First-principles data

We ran r²SCAN on Zr4RhZn3 [P4/mmm] and found that its average atomic basin volume of zirconium from Bader analysis is 15.9 Å³, its average atomic basin volume of rhodium from Bader analysis is 22.6 Å³ and its average atomic basin volume of zinc from Bader analysis is 19.7 Å³. We ran r2SCAN+rVV10 on La8As3PS4 [R-3m] and found that its average atomic basin volume of lanthanum from Bader analysis is 22.7 Å³, its average atomic basin volume of arsenic from Bader analysis is 33.8 Å³, its average atomic basin volume of phosphorus from Bader analysis is 32.2 Å³ and its average atomic basin volume of sulfur from Bader analysis is 29.6 Å³. We ran r²SCAN on Mg2HfPd9 [P4/mmm] and found that its average atomic basin volume of magnesium from Bader analysis is 5.5 Å³, its average atomic basin volume of hafnium from Bader analysis is 12.2 Å³ and its average atomic basin volume of palladium from Bader analysis is 18.0 Å³. We ran r²SCAN on MgCuAl4 [Cmcm] and found that its average atomic basin volume of magnesium from Bader analysis is 6.6 Å³, its average atomic basin volume of copper from Bader analysis is 28.4 Å³ and its average atomic basin volume of aluminum from Bader analysis is 16.3 Å³. We ran r²SCAN on LaMg4Ga2 [Cmmm] and found that its average atomic basin volume of lanthanum from Bader analysis is 25.5 Å³, its average atomic basin volume of magnesium from Bader analysis is 13.8 Å³ and its average atomic basin volume of gallium from Bader analysis is 39.1 Å³. We ran r²SCAN on Nb3NiC [Cmcm] and found that its average atomic basin volume of niobium from Bader analysis is 14.3 Å³, its average atomic basin volume of nickel from Bader analysis is 16.5 Å³ and its average atomic basin volume of carbon from Bader analysis is 11.3 Å³. When C16H18Br2N2Zn [P2_1/m] is calculated with r2SCAN+rVV10, the average atomic basin volume of nitrogen from Bader analysis is 14.1 Å³, the average atomic basin volume of hydrogen from Bader analysis is 6.8 Å³, the average atomic basin volume of zinc from Bader analysis is 12.6 Å³, the average atomic basin volume of carbon from Bader analysis is 10.4 Å³ and the average atomic basin volume of bromine from Bader analysis is 40.6 Å³. When Ti5Pt3 [P6_3/mcm] is calculated with r²SCAN, the average atomic basin volume of titanium from Bader analysis is 11.0 Å³ and the average atomic basin volume of platinum from Bader analysis is 25.3 Å³. We ran r²SCAN on NbRh4Al5 [P4/mmm] and found that its average atomic basin volume of niobium from Bader analysis is 18.7 Å³, its average atomic basin volume of rhodium from Bader analysis is 21.9 Å³ and its average atomic basin volume of aluminum from Bader analysis is 6.6 Å³. When Ca2AuGeSi2 [Fmmm] is calculated with r²SCAN, the average atomic basin volume of calcium from Bader analysis is 14.2 Å³, the average atomic basin volume of gold from Bader analysis is 30.2 Å³, the average atomic basin volume of germanium from Bader analysis is 26.2 Å³ and the average atomic basin volume of silicon from Bader analysis is 22.6 Å³. We ran r²SCAN on SrMg3SnN4 [I4_1/a] and found that its average atomic basin volume of strontium from Bader analysis is 17.4 Å³, its average atomic basin volume of magnesium from Bader analysis is 5.3 Å³, its average atomic basin volume of tin from Bader analysis is 14.7 Å³ and its average atomic basin volume of nitrogen from Bader analysis is 19.6 Å³. We ran r²SCAN on mercury(II) arsenate [P2_1/c] and found that its average atomic basin volume of mercury from Bader analysis is 19.8 Å³, its average atomic basin volume of arsenic from Bader analysis is 7.9 Å³ and its average atomic basin volume of oxygen from Bader analysis is 14.7 Å³. When La2AuAl2 [C2/m] is calculated with r²SCAN, the average atomic basin volume of lanthanum from Bader analysis is 25.4 Å³, the average atomic basin volume of gold from Bader analysis is 32.9 Å³ and the average atomic basin volume of aluminum from Bader analysis is 22.4 Å³. When K2CeSb2S6 [C2/m] is calculated with r2SCAN+rVV10, the average atomic basin volume of potassium from Bader analysis is 22.0 Å³, the average atomic basin volume of cerium from Bader analysis is 18.7 Å³, the average atomic basin volume of antimony from Bader analysis is 20.2 Å³ and the average atomic basin volume of sulfur from Bader analysis is 32.8 Å³. We ran r²SCAN on NaTcRhP2 [I-4m2] and found that its average atomic basin volume of sodium from Bader analysis is 8.2 Å³, its average atomic basin volume of technetium from Bader analysis is 17.1 Å³, its average atomic basin volume of rhodium from Bader analysis is 17.9 Å³ and its average atomic basin volume of phosphorus from Bader analysis is 17.6 Å³. When Au5ZnAl2 [C2/c] is calculated with r²SCAN, the average atomic basin volume of gold from Bader analysis is 22.7 Å³, the average atomic basin volume of zinc from Bader analysis is 13.4 Å³ and the average atomic basin volume of aluminum from Bader analysis is 7.1 Å³.